Calculated properties

Compound  Space group  System  Method  Remark  Substitution energy [eV]
Mg3ZnO4  P-43m  P substituting for O, 1 in 16  N12  -  7.0
RuIrCuAl  P4mm  substitutional silver on the copper site, sublattice concentration 1/8  PET-OMat-S (machine-learned potential)  -  0.8
YZrSb  I4/mmm  substitutional lead on the antimony site, sublattice concentration 1/10  PET-OMat-S (machine-learned potential)  -  1.3
Ta5CN4  P-6m2  substitutional phosphorus on the nitrogen site (site 2 of 2), sublattice concentration 1/16  r2SCAN+SOC  -  3.0
Ga4PAs3  Pm  substitutional tellurium on the arsenic site (site 5 of 6), sublattice concentration 1/12  LDA  doubtful: it includes the strain energy of another functional's geometry  1.0
VRh  P4/mmm  Nb substituting for Rh, 1 in 16  r2SCAN+rVV10+SOC  -  1.1
Gd2Ge2O7  C2/m  substitutional nitrogen on the oxygen site (site 3 of 3), sublattice concentration 1/21  HSE06  doubtful: it includes the strain energy of another functional's geometry  5.2
CuZnAs  Cmc2_1  substitutional sulfur on the arsenic site, sublattice concentration 1/8  r²SCAN  -  0.2